DFT results

## hexagonal Zr6GeSb2 (P-62m, no. 189)
r²SCAN+SOC results
density of electronic states g(E) within roughly 0.2 eV on either side of the Fermi level: 0.374 states/eV per atom

## trigonal Hf2PtS4Se2 (P3m1, no. 156), neutral platinum on the hafnium site (next to 6 S), 36 atoms/cell
HSE06+D3(BJ) results
calculated max. energy gap near E_F: 0.901 eV
calculated gap between the highest occupied and lowest unoccupied levels: 0.901 eV